DFT results

Ti3Ga (Pm-3n) by r2SCAN meta-GGA => closest Ti–Ti contact distance 2.53 Å, shortest Ti–Ga bond length 2.83 Å
IrSnBi (F-43m) by r2SCAN meta-GGA => real part of the dielectric constant at a wavelength of 633 nm -0.08, optical dielectric constant (imaginary part, 633 nm) 19
CeWO4Br (Pc) by r²SCAN+U => mean atoms-in-molecules (AIM) basin volume for Ce 17.9 Å3, mean atoms-in-molecules (AIM) basin volume for W 10.0 Å3, mean atoms-in-molecules (AIM) basin volume for O 14.2 Å3, mean atoms-in-molecules (AIM) basin volume for Br 31.0 Å3
TlAc3O6 (Cmc21) by r2SCAN meta-GGA => energy above the convex hull 0.0 meV atom⁻¹, cohesive energy (E_coh) 5.90 eV atom⁻¹, mass density 8.87 g/cm^3, formation energy with SOC -2.926 eV atom⁻¹
Ti6CoSb2 (P-62m) by r2SCAN meta-GGA (remark: metallic, and in good metals electrons carry most of the heat) => bulk/shear modulus ratio 1.79, longitudinal sound velocity 5.85 km s⁻¹, shear wave velocity 3.31 km s⁻¹, average speed of sound 3.68 km s⁻¹, Debye temp. 424 K, κL,min 1.0 W m⁻¹ K⁻¹
Ca2Pd3InGe4 (P-4m2) by r2SCAN meta-GGA => volume-normalized absorption cross section of a small nanosphere in water (400–700 nm) 24 μm²/μm³, volume-normalized absorption cross section of a small nanosphere in water (700–1350 nm) 6.1 μm²/μm³
NdMgCu4 (F-43m) by r2SCAN meta-GGA => shear modulus of elasticity 40.4 GPa, elastic modulus 106 GPa, Poisson's ratio ν 0.31, mass density 7.31 g/cm^3, bulk modulus −V(∂P/∂V) 95.1 GPa, universal anisotropic index 0.19
rutile-type magnesium dihydride by r2SCAN meta-GGA => number of electrons in occupied 1s states per H atom 1.7, centroid of the occupied H 1s PDOS (E_VBM = 0) -1.80 eV